We ran DFT-r2SCAN on a neutral Al vacancy in Sc2AlSe (space group Cmcm) (Al-rich) and found that its formation enthalpy is 2.05 eV.